Simulation summary

| Compound | Symmetry | Theory | Magnetic anisotropy constant [MJ/m³] | Magnetic anisotropy energy [meV per magnetic atom] |
|---|---|---|---|---|
| tetragonal VNi4Al3 | P4/mmm | r2SCAN + spin-orbit coupling | 0.057 | 0.034 |